a Ge DB (three Ge back bonds) with the DB atom replaced by N near the GeO2/Ge(001) interface (1.4 Å into the Ge from interface 2) was studied in HSE06 hybrid DFT (remark: one site in one model; a metastable level; this method missed its lab check), where its 0/-1 trap level above the germanium valence band edge equals 0.46 eV and its -1/-2 trap level above the germanium valence band edge equals 0.31 eV.